First-principles data

| formula | space group | functional | lattice parameter a [Å] | cell parameter along the c axis [Å] | density ρ [g/cc] | mean NN distance [Å] | minimum Ti–neighbor distance d<sub>min</sub> [Å] |
|---|---|---|---|---|---|---|---|
| ZrTiN2 | P3m1 | LDA | 3.083 | 15.08 | 6.706 | 2.162 | 2.123 |